DFT results

Compound & System & Functional & Remark & Layer-resolved out-of-plane cation–anion polar shift (cation layer 1) [angstrom] & Layer-resolved out-of-plane cation–anion polar shift (cation layer 2) [angstrom] & Layer-resolved out-of-plane cation–anion polar shift (cation layer 3) [angstrom] & Layer-resolved out-of-plane cation–anion polar shift (cation layer 4) [angstrom] & Layer-resolved out-of-plane cation–anion polar shift (cation layer 5) [angstrom] & Layer-resolved out-of-plane cation–anion polar shift (cation layer 6) [angstrom] \\
\hline
shorted FeCAP made of (111)-oriented Pca21 Hf0.5Zr0.5O2 and Ru(0001) electrodes & 6 cation planes thick, ordered alloy, hcp Ru strained to fit the film, abrupt single-domain model, polarization counted from cubic fluorite, with 1/4 O added for each outermost cation at its top interface, polarized away from the top interface, planes counted from the interface that the polarization points away from & r²SCAN+rVV10 & not checked against measurements & 0.18 & 0.18 & 0.18 & 0.18 & 0.18 & 0.23 \\